{"compound": "Al8SbAs7", "space_group": "#216", "system": "Ag interstitial (Ag_i), an ordered alloy", "method": "r2SCAN", "Bader charge of the Ag atom (defect charge +1) [e]": -0.09}
{"compound": "Al4Sb3As", "space_group": "#215", "system": "Ag interstitial (Ag_i), an ordered alloy", "method": "r²SCAN+rVV10", "Bader charge of the Ag atom (defect charge +1) [e]": -0.04}
{"compound": "ZrSiO4", "space_group": "I41/amd", "system": "interstitial Ag", "method": "r2SCAN", "remark": "this charge state isn't settled", "Bader charge of the Ag atom (defect charge -2) [e]": -0.33}